formula	space group	case	method	remark	result
4H-SiC	#186	Si on the C site complexed with substitutional Al on the Si site (Si(C)–Al(Si)), on the quasi-cubic site of C and the quasi-cubic site of Si, net spin 0 μB at charge +1 and 1 μB at charge 0	HISS	such values missed their lab check	emission width at 0 K (electron capture at charge +1) 0.39 eV
hexagonal La2O3	#164	substitutional Sn on the La site (Sn(La)), overall spin moment 0 μB when the defect charge is -1, 1 μB when it is -2, metastable arrangement when it is -1	HISS	one charge is never the lowest (negative U); one vibration describes it poorly; the host also self-traps holes; such values missed their lab check	emission width at 0 K (hole capture at charge -2) 0.40 eV
monoclinic HfO2	#14	O vacancy defect complexed with an O vacancy defect (Vac(O)–Vac(O)), first O site 4-coordinate by Hf, mean 2.20 Å, second O site 4-coordinate by Hf, mean 2.20 Å, spin-only moments 0 μB (charge -2) and 1 μB (charge -3)	HSE06	the spin is unsure; the host also self-traps holes; such values missed their lab check	emission width at 0 K (hole capture at charge -3) 0.42 eV
diamond (C)	-	substitutional O impurity (O(C)), total magnetic moment 1 μB for q = +1 and 0 μB for q = 0	r2SCAN	the spin is unsure; may be a broken-symmetry spin state; such values missed their lab check	emission width at 0 K (hole capture at charge 0) 0.18 eV
HfZrO4	#7	substitutional Sc on the Hf site (Sc(Hf)), total magnetic moment 2 μB for q = +1 and 1 μB for q = 0	HISS	the same atoms are lower as another defect; such values missed their lab check	emission width at 0 K (electron capture at charge +1) 0.59 eV
β-Si3N4	-	N vacancy defect complexed with substitutional C on the Si site (Vac(N)–C(Si)), 3-fold Si-coordinated N site, mean distance 1.74 Å, total magnetic moment 1 μB for q = -2 and 0 μB for q = -3, metastable configuration for q = -2	DD-r²SCAN	it has rearranged away from the named sites; the same atoms are lower as another defect; such values missed their lab check	emission width at 0 K (electron capture at charge -2) 0.54 eV; emission width at 0 K (hole capture at charge -3) 0.73 eV
monoclinic Ga2O3	-	substitutional Pd on the Ga site (Pd(Ga)), at the Ga site with 6 O neighbors (average distance 2.00 Å), spin moment 0 μB in the +1 charge state and 1 μB in the 0 charge state	HISS	the host also self-traps holes; such values missed their lab check	emission width at 0 K (hole capture at charge 0) 0.60 eV
sinoite (Si2N2O)	-	substitutional Ni on the Si site (Ni(Si)), total magnetic moment 5 μB for q = +1 and 4 μB for q = 0	HISS	the spin is unsure; such values missed their lab check	emission width at 0 K (electron capture at charge +1) 0.65 eV
low quartz (SiO2)	-	H interstitial complexed with a Si vacancy defect (H(i)–Vac(Si)), overall spin moment 1 μB when the defect charge is -2, 0 μB when it is -3, metastable arrangement when it is -2	r2SCAN	one charge is never the lowest (negative U); an unsure charge correction; such values missed their lab check	emission width at 0 K (electron capture at charge -2) 0.64 eV; emission width at 0 K (hole capture at charge -3) 0.54 eV
cubic yttria	Ia-3	manganese substituting for yttrium, 6-fold O-coordinated Y site, mean distance 2.28 Å, total magnetic moment 4 μB for q = 0 and 5 μB for q = -1	HISS	the host also self-traps holes; such values missed their lab check	emission width at 0 K (hole capture at charge -1) 0.54 eV
GaP	-	Ga vacancy defect (Vac(Ga)), total magnetic moment 1 μB for q = -2 and 0 μB for q = -3	HSE06	such values missed their lab check	emission width at 0 K (electron capture at charge -2) 0.19 eV; emission width at 0 K (hole capture at charge -3) 0.13 eV
rhombohedral LaAlO3	-	Al vacancy defect (Vac(Al)), overall spin moment 2 μB when the defect charge is +1, 1 μB when it is 0, metastable arrangement when it is 0	HISS	the same atoms are lower as another defect; such values missed their lab check	emission width at 0 K (electron capture at charge +1) 0.59 eV
α-Al2O3	#167	Ni interstitial (Ni(i)), total magnetic moment 2 μB for q = +2 and 1 μB for q = +1	DD-r²SCAN	such values missed their lab check	emission width at 0 K (electron capture at charge +2) 0.86 eV; emission width at 0 K (hole capture at charge +1) 0.84 eV
wurtzite GaN	P63mc	Mn on Ga's site next to Sn on Ga's site, net spin 3 μB at charge +2 and 4 μB at charge +1	r2SCAN	the pair isn't bound at some charges; such values missed their lab check	emission width at 0 K (electron capture at charge +2) 0.44 eV
rutile (TiO2)	-	substitutional Mn on the Ti site (Mn(Ti)), total magnetic moment 4 μB for q = -1 and 5 μB for q = -2	r2SCAN	depends on the cell's size; the host also self-traps holes; such values missed their lab check	emission width at 0 K (hole capture at charge -2) 0.54 eV
wurtzite AlN	P63mc	Si on Al's site next to a vacancy of Al, net spin 1 μB at charge -1 and 0 μB at charge -2, in a metastable form at charge -1	r2SCAN	such values missed their lab check	emission width at 0 K (electron capture at charge -1) 0.53 eV; emission width at 0 K (hole capture at charge -2) 0.42 eV
c-In2O3	-	substitutional Ru on the In site (Ru(In)), at the In site with 6 O neighbors (average distance 2.18 Å), spin moment 3 μB in the +2 charge state and 2 μB in the +1 charge state	DD-r²SCAN	the host also self-traps holes; such values missed their lab check	emission width at 0 K (hole capture at charge +1) 0.46 eV
Si	-	substitutional Te impurity complexed with a substitutional S impurity (Te(Si)–S(Si)), total magnetic moment 1 μB for q = +1 and 0 μB for q = 0	r2SCAN	depends on the cell's size; such values missed their lab check	emission width at 0 K (electron capture at charge +1) 0.03 eV; emission width at 0 K (hole capture at charge 0) 0.03 eV
wurtzite BeO	#186	O vacancy defect (Vac(O)), total magnetic moment 1 μB for q = +1 and 0 μB for q = 0	HSE06	such values missed their lab check	emission width at 0 K (electron capture at charge +1) 0.92 eV; emission width at 0 K (hole capture at charge 0) 0.97 eV
c-BAs	-	substitutional Sb on the B site (Sb(B)), total magnetic moment 0 μB for q = +2 and 1 μB for q = +1	DD-r²SCAN	such values missed their lab check	emission width at 0 K (electron capture at charge +2) 0.12 eV; emission width at 0 K (hole capture at charge +1) 0.13 eV
Ge	-	substitutional N impurity complexed with a substitutional C impurity (N(Ge)–C(Ge)), total magnetic moment 1 μB for q = -2 and 0 μB for q = -3	DD-r²SCAN	it has rearranged away from the named sites; one charge is never the lowest (negative U); depends on the cell's size; such values missed their lab check	emission width at 0 K (hole capture at charge -3) 0.06 eV
MgO	-	substitutional Os on the Mg site (Os(Mg)), total magnetic moment 3 μB for q = +3 and 2 μB for q = +2	r2SCAN	such values missed their lab check	emission width at 0 K (electron capture at charge +3) 0.67 eV
m-ZrO2	-	substitutional Se on the O site (Se(O)), at the O site with 3 Zr neighbors (average distance 2.09 Å), spin moment 0 μB in the +8 charge state and 1 μB in the +7 charge state	HSE06	it has rearranged away from the named sites; one charge is never the lowest (negative U); an unsure charge correction; such values missed their lab check	emission width at 0 K (electron capture at charge +8) 0.54 eV